Calculated properties

r2SCAN+rVV10 run on HfPtSe3Te (space group Cm), at 1.5 GPa finished: electronic density of states near the Fermi level (within about 0.2 eV) = 0.203 states/eV per atom
PET-OMat-S+D3(BJ) (machine-learned potential) run on Mg5ZnSTe5 (space group P3m1) finished: bulk modulus B_0 = 41 GPa
PBEsol run on hcp Fe (space group P63/mmc), spins parallel finished: electronic density of states near the Fermi level (within about 0.4 eV) = 1.274 states/eV per atom, max. atomic spin moment m_s = 0.000 μ_B; vs expt.: Fe (fcc, Fm-3m): ordered moment 0.7 μB (for Fe, metastable fcc phase)
BEEF-vdW run on hexagonal close-packed Y finished: transverse sound velocity v_t of the polycrystalline aggregate = 2.421 km s⁻¹, elastic-constant Debye temperature T_D = 250.3 K; vs expt.: transverse speed of sound 2420 m/s (α), Debye temperature 268 K (calorimetric, low-temperature specific heat)